compound  space group  case  theory  remark  result
cubic BAs  -  diffusion of interstitial Sb, path: the lowest for long-range travel, charge +1  hybrid DFT (HSE06)  not checked against measurements  activation energy for migration 3.19 eV; migration volume ΔVm = ∂Em/∂P -2.9 Å3; minimum ∂Em/∂ε_biax over orientations, (001) plane, tensile strain positive -30 meV/%; strain derivative of the migration barrier for biaxial strain in the (001) plane (tensile positive), maximum over orientations 140 meV/%; lower limit over orientations of the slope of hopping barrier versus tensile strain, uniaxial loading along [110] -112 meV/%; max. dE_m/dε over orientations (uniaxial stress ∥ [110], tensile ε > 0) 135 meV/%
reaction of gaseous TiCl4 with 3 SiH3CH3(g) to give solid TiSi, 2 SiCl2(g), 3 H2(g) and 3 CH4(g)  -  -  CCSD(T) with measured sublimation enthalpies and rev-vdW-DF2's formation energy of the solid  -  enthalpy of reaction at 298 K 1.75 eV
amorphous Ta2O5 surface with OH at an areal density of 4.7 nm⁻²  -  surface O atom (bonded to Ta, and to Al of the adsorbate; 1.2 Å below the adsorbate-free surface's top heavy atom) beside the adsorbed product of the step O-AlEt2* + H2O → O-AlEt(OH)* + C2H6 (earlier: AlEt3 monomer binds at O-H and loses Et as C2H6), 0.79 nm⁻² coverage  PBEsol ΔSCF on r2SCAN+rVV10 geometries  its lab check passed, but had no case like this; one small patch, and a learned potential made the glass; the surface is metastable, as it has a lower form; the product may have lower forms  O 1s BE (vs. E_vac of the adsorbate-free surface, one-point calibration to experiment) 534.75 eV; ΔBE(O 1s) vs. the substrate peak -0.59 eV
O-adsorbed Ag(100) (θ = 24.1 O/nm², initially adsorbate-free surface)  -  1.33 nm² surface cell  r2SCAN+rVV10  a rebuilt layer, which a real surface needn't reach; the slab may be too thin  average Bader charge before modification on lifted surface Ag bonded to 2 added O 0.00 e; post-modification mean Bader charge, lifted surface Ag bonded to 2 added O 0.51 e; average length of the intact Ag–Ag back bonds before surface modification, for a lifted surface Ag that binds 2 added O 2.879 angstrom; Ag–Ag distance following modification, averaged over the intact back bonds of a lifted surface Ag carrying 2 added O 3.088 angstrom
amorphous In-Ga oxide (In:Ga = 3:1)  -  O atom (bonded to 2 In and 1 Ga; 3.35 Å from the defect) at interstitial H (charge -1; as a hydroxyl; nearest metals Ga at 2.3 Å, In at 2.7 Å, In at 2.8 Å, In at 2.9 Å and In at 3.1 Å)  DFT (r2SCAN)  not checked against measurements; a learned potential made the glass; metals trap two of the electrons, and in HSE06 such forms are almost never as stable as charge +1; includes a lasting rearrangement of the glass; without the cell's charged background, about 0.2 eV higher per unit of positive charge; with the core hole its sign may differ  initial-state O 1s core-level binding energy shift relative to the O average in the defect-free film -0.32 eV; ΔEB(O 1s, initial state) with respect to the same site in the defect-free cell -0.74 eV
reaction Sc(CH3NC(CH3)NCH2)Cp2* → ScCp2* + CH3NC(CH3)NCH2* on Sc/Si-terminated ScSi(010) (axes c < a < b)  -  -  rev-vdW-DF2  this method puts whole depositions too far uphill; an adsorbate's ring lies on the surface, and has nearly left its metal  ΔrE for separately adsorbed species 0.17 eV
adsorbate-free Rh (111) facet  -  surface Rh atom (bonded to H and 9 Rh, and to C of the adsorbate; 0.1 Å above the adsorbate-free surface's top heavy atom) beside the adsorbed product of the step AlMe3 → AlMe2* + Me*, 1.01 nm⁻² coverage  PBEsol ΔSCF on r2SCAN+rVV10 geometries  its lab check passed, but had no case like this; the product may have lower forms  Rh 3d5/2 core-level binding energy (CLBE, Fermi-level reference, aligned to one measured peak) 307.04 eV; ΔBE(Rh 3d5/2) vs. the substrate peak -0.18 eV
adsorbate-free Pd (111) facet  -  O atom (bonded to Mo, and to Pd of the surface) of intact adsorbed MoO2Cl2, 0.95 nm⁻² coverage  r2SCAN ΔSCF on r2SCAN+rVV10 geometries  not checked against measurements; at best metastable, as a reacted form is lower  O 1s BE shift (after adding the work function of the surface without adsorbates, reference: O attached to Mo in MoO2Cl2 vapor) -3.31 eV; O 1s BE shift, initial-state part (adsorbate-free surface WF added, reference: O bonded to Mo in gas-phase MoO2Cl2) -0.21 eV; O 1s BE shift due to final-state effects, referenced to O bound to Mo in MoO2Cl2 vapor (WF of the adsorbate-free surface added to the BE) -3.10 eV
rearranged form of hydroxylated hexagonal La2O3(0001), with OH  -  recoil ejection of OH from the surface, center-of-mass impulse on OH along the outward normal, with its O atom 0.76 Å below the highest atom and 2 O-La bonds to the substrate, cell area 1.20 nm², T = 0 K  r2SCAN molecular dynamics  not checked against measurements; it probably comes clear as an ion, and the cost of making it neutral is counted  estimated residual outward kinetic energy of OH after escape, for a recoil energy of 6.239 eV 0.34 eV
second intermediate in the F⁻-mediated aqueous cleavage of the Si-Si bond of the silicon model cluster SiH2(SiH3)-SiH3  -  4 further explicit waters, etchant at 1 mol/L, associative path; at this point: with the bond broken and a new group on the center  B3LYP-D4/C-PCM  -  length of the Si–Si bond to the leaving group 4.336 angstrom
MoBr* dissociation to Mo* + Br* on Si-precovered (14.8 nm⁻²) Si-terminated Mo3Si(110)  -  surface cell area 1.35 nm²  RPBE//rev-vdW-DF2  the layer has a lower arrangement that the search missed; the surface itself rearranges; the layer rearranges into a higher form than its reference, and a lower one may exist  transition-state energy relative to that on the clean surface, both referenced to the gas phase -0.79 eV
amorphous In-Ga-Zn-O (In:Ga:Zn = 4:1:1)  -  O atom (neighbours Zn at 2.03 Å (which has 5 O), In at 2.05 Å (4 O), In at 2.11 Å (4 O); 2.75 Å from the defect) at an O vacancy holding two H (charge 0; as two H on metals; the missing O was bonded to 4 In; nearest metals In at 2.1 Å, In at 2.2 Å, In at 2.3 Å, In at 2.4 Å and Ga at 3.2 Å)  LAK ΔSCF on r2SCAN geometries  not checked against measurements; a learned potential made the glass  EB(O 1s) − ⟨EB(O 1s, defect-free film)⟩ -0.06 eV
Al  Fm-3m  lithium impurity atoms dissolved  RPBE on r2SCAN geometries  the same calculation in r2SCAN missed its lab check on differences between solutes  equilibrium Ea for diffusion via vacancies, from the ground-state site 1.23 eV
bare Mo(110)  -  band of the Si-Cl stretch of Cl bonded to Si (mixed with the symmetric Mo-Si stretch of Si bonded to Cl and three Mo; one mode per cell) at the reacting site after the step SiH2Cl2 → SiH2Cl* + Cl*, 1.1 nm² cell  r2SCAN+rVV10  not checked against measurements; the product may have lower forms  IR intensity per cell with the field normal to the surface 79 km/mol
amorphous indium-gallium oxide (1:5 In:Ga)  -  O atom (bonded to 1 In and 2 Ga; 2.63 Å from the defect) at interstitial H (charge +1; as a hydroxyl; nearest metals Ga at 2.3 Å, Ga at 2.5 Å, Ga at 2.7 Å, In at 2.9 Å and In at 3.1 Å)  DFT (r2SCAN)  not checked against measurements; a learned potential made the glass; without the cell's charged background, about 0.2 eV higher per unit of positive charge; with the core hole its sign may differ  initial-state O 1s core-level binding energy shift relative to the O average in the defect-free film -0.41 eV; ΔEB(O 1s, initial state) with respect to the same site in the defect-free cell 0.18 eV
the reaction TiI4* → TiI3* + I* on Al-terminated γ-TiAl(110) precovered with 17.5 Al per nm²  -  1.37 nm² cell  rev-vdW-DF2  DFT didn't follow the whole path  dTS(Ti-I), breaking bond 3.52 angstrom; TS imaginary mode frequency with a frozen slab (absolute value) 18 cm^-1; net Bader charge on the adsorbate in the activated complex -1.61 e; ΔE_ZPE‡ for the forward reaction 0.00 eV
amorphous Ga-Zn oxide (Ga:Zn = 2:1)  -  Ga atom (bonded to 4 O; 3.98 Å from the defect) at interstitial H (charge -1; as a hydroxyl; nearest metals Ga at 2.4 Å, Ga at 2.4 Å, Ga at 2.6 Å, Ga at 2.9 Å and Ga at 3.0 Å)  LAK on r2SCAN geometries  such values missed their lab check; a learned potential made the glass; metals trap two of the electrons; includes a lasting rearrangement of the glass  C_Q(⁷¹Ga) -15.6 MHz
HCO on Ir(111) at an initial Cp coverage of 1.9 nm⁻²  -  surface cell area 1.61 nm²  rev-vdW-DF2  the layer has a lower arrangement that the search missed  shortest adsorbate-to-substrate C–Ir bond distance 1.94 angstrom; shortest adsorbate-to-substrate O–Ir bond distance 2.20 angstrom; internal C-H bond length of the adsorbate 1.11 angstrom; internal C-O bond length of the adsorbate 1.27 angstrom
wurtzite GaN  P6_3mc  Mn-Al pair (MnGa–AlGa), charge +1, spin 3/2, about C1 symmetry, nucleus: Al with 4 N at 1.88 to 1.90 Å, part of the defect, 3.21 Å from the atom with the most spin  hybrid DFT (HSE06)  the sign means little, as η is near 1  ²⁷Al nuclear quadrupole coupling constant (NQCC) -1.63 MHz; nuclear quadrupole coupling asymmetry η 0.98
1T-HfS2  P-3m1  Co atom occupying a Hf lattice site (CoHf)  DD-RSH-CAM  a charge may not be stable; this method missed its lab check on levels  no-phonon line energy for electron trapping by the defect in charge state -1 1.59 eV; lattice relaxation energy for electron capture by the -1 charge state 0.36 eV; mean phonon energy of the q → q − 1 electron-capture transition with q = -1 27 meV; lower bound on the HR factor for electron capture at charge -1 13.1; classical barrier for nonradiative electron capture in the -1 charge state 1.07 eV; PL peak position for radiative electron capture by the -1 charge state 1.24 eV
Cr1 Si2  P6_222  C40 crystal, stretched in the [2-1-10] direction, cell otherwise free to relax  DFT (r2SCAN)  -  Cr-Si bond length (most elongated bond of this type) under a tensile strain of 0% 2.518 angstrom; Cr-Si bond length (most elongated bond of this type) under a tensile strain of 1% 2.539 angstrom; Cr-Si bond length (most elongated bond of this type) under a tensile strain of 2.5% 2.569 angstrom; Cr-Si bond length (most elongated bond of this type) under a tensile strain of 5% 2.621 angstrom; Cr-Si bond length (most elongated bond of this type) under a tensile strain of 7.5% 2.674 angstrom; Cr-Si bond length (most elongated bond of this type) under a tensile strain of 10% 2.728 angstrom
an O vacancy with added H near the interface of amorphous La2O3 on amorphous SiO2  -  3.1 Å into the amorphous La2O3 from interface 1  HISS  one site in one model; a metastable level in HSE06; the passivant doesn't stay bonded at the defect; includes a wider rearrangement of the stack; its depth differs with its charge; the same calculation in HSE06 missed its lab check  (+2/+1) charge transition level above the a-La2O3 VBM 2.66 eV
antipolar orthorhombic (Pbca) ZrO2 with Ce on 6.25% of the cation sites  -  clamped to the polar phase's (001) plane at +2% biaxial strain, in its own lowest orientation, one quasi-random Zr30Ce2O64 cell  DFT-PBEsol  not checked against measurements  relative energy (polar Pca2_1 film = 0) -12.0 meV per formula unit
α-cristobalite SiO2(101) with 4.9 single silanols per nm²  -  band of the umbrella of CH3 bonded to Hf (one mode per cell) at the reacting site after the step O-H* + HfCp2Me2 → O-Hf(C5H5)2Me* + CH4, 1.6 nm² cell  rev-vdW-DF2  not checked against measurements; the product may have lower forms  IR intensity per cell with the field normal to the surface 0.0 km/mol
Si  Fd-3m  perfect 60° dislocation with an interstitial La at its core,, Burgers vector 1/2⟨110⟩, line along ⟨110⟩, glide plane (111), core structure: glide set, with a 5/7 ring and its core atoms paired along the line, one defect per 15.4 Å of line  DFT (r2SCAN)  this method missed its lab check; the clean dislocation would itself be charged  Eb to the dislocation (q = +1, Eb > 0 attractive) 4.23 eV
BN  F-43m  Er on B's site, with the pure elements as reservoirs  hybrid DFT (HSE06)  the guest's 4f shell is frozen; not checked against measurements  defect formation energy of the +1 charge state for EF at the valence band edge 9.33 eV
thermal atomic layer deposition of W on W(110) from WBr5 and Si2H6, with WBr5 dosed first  -  doses: 10 Pa for 2 s then 100 Pa for 10 s, with 5 s purges  a mean-field microkinetic model on rev-vdW-DF2 (worse than guessing on published processes)  this model missed its lab check; by-products leave only because the model's crowding weakens their binding; self-limited growth, with solid WSi2 favoured  net areal density of W atoms added per cycle at 100 °C 3.6 atoms/nm²
complexation reaction [As(H2PO4)(OH)2] + H3PO4 ⇌ [As(H2PO4)2(OH)] + H2O in aqueous medium  -  ligand, in any protonation state: phosphate  r2SCAN-D4/SMD//B3LYP-D4 with no outer waters  not checked against measurements, and ωB97M-V/SMD's mean absolute error on binding constants is 9.3 log units  log_10 K (25 °C) 0.1
Al1 C1 V2  P6_3/mmc  B interstitial (B_i), B2H6/H2 atmosphere at 1 bar per gas, in the absence of compound formation  RPBE on rescaled r2SCAN geometries  not checked against measurements  base-10 logarithm of the solid solubility of boron at 100 °C in atoms per matrix atom -18.0; base-10 logarithm of the solid solubility of boron at 400 °C in atoms per matrix atom -7.7; base-10 logarithm of the solid solubility of boron at 800 °C in atoms per matrix atom -2.7
complex of hydrogen with silicon-site phosphorus close to where HfO2 meets (001)-oriented Si  -  8.5 Å below the upper HfO2/Si(001) interface (interface 1), in the Si  DFT (r2SCAN)  one site in one model; the passivant doesn't stay bonded at the defect; not checked against measurements  energy gained on binding H from an interstitial site 7.9 Å deep in the Si (positive if bound), with EF at the Si valence-band maximum -0.38 eV; binding energy with respect to the hydrogen interstitial 7.9 Å deep in the silicon (positive when bound) for a Fermi level in the middle of the silicon band gap 0.30 eV; energy released on capture of an interstitial H atom from 7.9 Å inside the Si (EC − EF = 0 in Si) 0.68 eV
bare (110) surface of InP  -  band of the C-H stretch of CH3 bonded to N (the higher in wavenumber of 2 such; one mode per cell) at the reacting site after the step SiMe3(NMe2) → SiMe3* + NMe2*, cell area 1.5 nm²  rev-vdW-DF2  the product may have lower forms  harmonic normal-mode frequency 2865 cm^-1
HfO2  Pca21  Rh on Hf's site  hybrid DFT (HSE06)  -  nearest-neighbour Rh–O distance, charge state +3 1.82 angstrom; Rh off-site displacement, q = +3 0.33 angstrom; nearest-neighbour Rh–O distance, charge state +1 1.81 angstrom; Rh off-site displacement, q = +1 0.32 angstrom; nearest-neighbour Rh–O distance, charge state 0 1.94 angstrom; Rh off-site displacement, q = 0 0.27 angstrom